Simulation summary

1. Mo monomer on Co(0001) with a quarter of the first-layer atoms replaced by Au: RPBE (remark: functionals disagree on its spin; the added element's arrangement is assumed) d_min(adatom–Co) at the saddle point of the lowest-energy hopping path 2.22 Å, perpendicular height at the transition state for the most favourable hop, referenced to the clean surface's highest atom 1.48 Å, QTAIM (Bader) charge at the saddle point of the lowest-barrier hop 0.56 e, size of the adatom's Hirshfeld spin moment at the activated state of the easiest hop 2.99 μB